{"compound": "tetragonal FeRhSe2", "space_group": "P-4m2", "method": "rev-vdW-DF2", "density of states within about 0.2 eV of the Fermi level [states/eV per atom]": 0.440, "mean Fermi velocity [10⁵ m/s]": 4.018}
{"compound": "(10-10) hexagonal Ga5IrSc3 surface", "space_group": "P-62m", "system": "t_film = 17.1 Å", "method": "HSE", "density of states within about 0.2 eV of the Fermi level [states/eV per atom]": 0.367}
{"compound": "(100) orthorhombic AlSi2Zr2 surface", "space_group": "Immm", "system": "t_film = 7.7 Å", "method": "r²SCAN", "density of states within about 0.2 eV of the Fermi level [states/eV per atom]": 0.496}
{"compound": "monoclinic La4RuZn2", "space_group": "C2/m", "method": "v2-sregTM", "density of states within about 0.2 eV of the Fermi level [states/eV per atom]": 0.898}
{"compound": "(10-10) hexagonal GaIrSc surface", "space_group": "P-62m", "system": "t_film = 6.1 Å", "method": "r²SCAN", "density of states within about 0.2 eV of the Fermi level [states/eV per atom]": 0.577}
{"compound": "(100) tetragonal Hf2NiSi2 surface", "space_group": "P4/mbm", "system": "t_film = 9.2 Å", "method": "mBEEF", "density of states within about 0.2 eV of the Fermi level [states/eV per atom]": 0.461}
{"compound": "AsPd2Te", "system": "film with its surfaces parallel to the (11-20) planes, thickness ≈ 8 Å, S substituted for the outermost Te", "method": "HSE12s", "remark": "doubtful", "density of states within about 0.2 eV of the Fermi level [states/eV per atom]": 0.322}
{"compound": "(100) orthorhombic Cu5Sn surface", "space_group": "Cmmm", "system": "t_film = 7.6 Å", "method": "r²SCAN", "density of states within about 0.2 eV of the Fermi level [states/eV per atom]": 0.310}
{"compound": "SnSiTe3", "space_group": "P-31m", "system": "sheet, 1 layer", "method": "r2SCAN+rVV10", "density of states within about 0.2 eV of the Fermi level [states/eV per atom]": 0.409}
{"compound": "(100) tetragonal BiCa2Pd2 surface", "space_group": "P4/mbm", "system": "t_film = 11.6 Å", "method": "r2SCAN+rVV10+SOC", "remark": "doubtful", "density of states within about 0.2 eV of the Fermi level [states/eV per atom]": 0.412}
{"compound": "(111) cubic Rh3Sc surface", "space_group": "Pm-3m", "system": "t_film = 6.7 Å", "method": "rVV10", "density of states within about 0.2 eV of the Fermi level [states/eV per atom]": 1.270}
{"compound": "(010) monoclinic Mn2S4Ti surface", "space_group": "Cm", "system": "t_film = 8.0 Å", "method": "GAM", "density of states within about 0.2 eV of the Fermi level [states/eV per atom]": 0.532, "spin polarisation near the Fermi level [%]": -3.08, "largest spin moment on one atom [μB]": 3.821}